{"compound": "Ti2C", "space_group": "Fd-3m", "system": "Y(Ti) defect, 1 of 32 replaced", "method": "DFT-r2SCAN", "N(E) within ~0.4 eV of EF [states/eV per atom]": 0.517}
{"compound": "Rh5Ge2Si", "space_group": "Pbam", "method": "DFT-HSE06", "calculated band gap [eV]": 0.00}
{"compound": "MgZn2Te3(110) surface", "space_group": "C2221", "system": "film thickness 5.9 Å", "method": "DFT-PBEsol", "calculated direct gap Eg,dir [eV]": 2.354}
{"compound": "BaGdO3", "space_group": "R-3c", "system": "(10-10) surface, 7.1 Å film", "method": "DFT-r2SCAN", "ionisation energy [eV]": 5.00}